{"compound": "NiPdGe₂", "space_group": "Pmn2₁", "system": "+1.5% biaxial strain in the (001) plane", "method": "PBEsol", "cell parameter a [Å]": 3.562, "b-axis length [Å]": 5.624, "unit-cell edge length c [Å]": 5.889, "crystallographic density Dx [g cm⁻³]": 8.738, "average nearest-neighbor distance [Å]": 2.413, "distance from nickel to the closest atom in its first coordination shell [Å]": 2.418}
{"compound": "GeSb₂SeTe₃", "space_group": "R3m", "system": "-1.6% biaxial strain in the (0001) plane", "method": "rev-vdW-DF2", "cell parameter a [Å]": 4.162, "unit-cell edge length c [Å]": 39.84, "crystallographic density Dx [g cm⁻³]": 6.483, "average nearest-neighbor distance [Å]": 2.934, "distance from selenium to the closest atom in its first coordination shell [Å]": 2.844, "largest Se–ligand distance in the first coordination shell [Å]": 2.844}
{"compound": "ZnHg₂Cd₃Te₆", "space_group": "P3m1", "method": "PBE", "cell parameter a [Å]": 4.617, "unit-cell edge length c [Å]": 22.80, "crystallographic density Dx [g cm⁻³]": 6.192, "average nearest-neighbor distance [Å]": 2.816}
{"compound": "Hf4CN2", "space_group": "I-4m2", "system": "-1.5% uniaxial strain along [110]", "method": "PBE", "cell parameter a [Å]": 4.549, "unit-cell edge length c [Å]": 9.232, "crystallographic density Dx [g cm⁻³]": 13.11, "average nearest-neighbor distance [Å]": 2.244, "distance from carbon to the closest atom in its first coordination shell [Å]": 2.277, "largest C–ligand distance in the first coordination shell [Å]": 2.302}